Within HSE06-D3(BJ)//r2SCAN+rVV10, the reaction O-H* + O-Zr(OH)3* → (O)2Zr(OH)2* + H2O (condensation; following O-H* + ZrCl4 → O-ZrCl3* + HCl and then O-ZrCl3* + H2O → O-ZrCl2(OH)* + HCl and then O-ZrCl2(OH)* + H2O → O-ZrCl(OH)2* + HCl and then O-ZrCl(OH)2* + H2O → O-Zr(OH)3* + HCl; the grafted Zr is bonded to one O and one OH of the surface) on amorphous SiO₂ with 4.1 × 10¹⁴ OH groups/cm² (lateral cell size 1.45 nm²) (remark: not checked against measurements; may be largely strain; one patch of a glass that a learned potential made) is found to have an energy barrier of 0.47 eV, a transition-state energy relative to the adsorbed products of 0.44 eV and an overall barrier height including desorption, max(Ej − Ei) over all states i and later states j of 0.47 eV.